DFT results

a fit to the RPA's screening (on r²SCAN's bands) gives potassium metatantalate in Fd-3m a range-separation parameter of the model dielectric function of 1.33 Å⁻¹.
a fit to the RPA's screening (on r²SCAN's bands) gives LuScO3 in P63cm a range-separation parameter of the model dielectric function of 1.44 Å⁻¹.